First-principles data

DFT-PBE run on α-cristobalite SiO2 (space group P41212), (100) surface, 12.7 Å film finished: γ_surf = 1.90 J m⁻²; vs experiment: SiO2 (phase not stated): mean surface energy 0.3 J/m²
rigid-ion Morse (force field) run on Mn₂CoO₃(001) surface (space group Immm, orthorhombic), 8.9 Å thick film finished: γ_surf = 1.71 J m⁻²
MACE-MPA-0 (machine-learned potential) run on CuZnS2 (space group Pmc21), (010) surface, 19.5 Å film finished: γ_surf = 0.39 J m⁻²
DFT-PBEsol run on LiRh(112̄0) surface (space group P6̄m2, hexagonal), 6.6 Å thick film finished: γ_surf = 1.76 J m⁻²